DFT results

When Ru3Co2NiAl6 (P-3m1) is calculated with SevenNet-0 (machine-learned potential) (remark: without LO-TO splitting), the highest-frequency Γ mode without LO–TO splitting is 312 1/cm.

We ran SevenNet-l3i5 (machine-learned potential) on LaSi$_{2}$NbO$_{8}$ (I-4m2) (remark: without LO-TO splitting) and found that its highest-frequency Γ mode without LO–TO splitting is 1004 1/cm.

We ran MACE-MPA-0 (machine-learned potential) on FeTi$_{2}$S$_{2}$Se$_{2}$ (C2/m) (remark: without LO-TO splitting) and found that its highest-frequency Γ mode without LO–TO splitting is 298 1/cm.

We ran PET-OMAD-S (machine-learned potential) on Hf$_{5}$C$_{2}$N$_{3}$ (R-3m) (remark: without LO-TO splitting) and found that its highest-frequency Γ mode without LO–TO splitting is 633 1/cm.

When GaAlNP (P3m1) is calculated with PET-OMat-S+D3(BJ) (machine-learned potential) (remark: without LO-TO splitting), the highest-frequency Γ mode without LO–TO splitting is 661 1/cm.

When WMoSi$_{4}$ (C2/m) is calculated with PET-MAD-S 1.6 (machine-learned potential) (remark: without LO-TO splitting), the highest-frequency Γ mode without LO–TO splitting is 435 1/cm.

When Sn4S5Se3 (Pm) is calculated with MACE-MPA-0+D3(BJ) (machine-learned potential) (remark: without LO-TO splitting), the highest-frequency Γ mode without LO–TO splitting is 306 1/cm.

We ran EAM (force field) on Co3NiCu (Imm2) (remark: without LO-TO splitting) and found that its highest-frequency Γ mode without LO–TO splitting is 299 1/cm.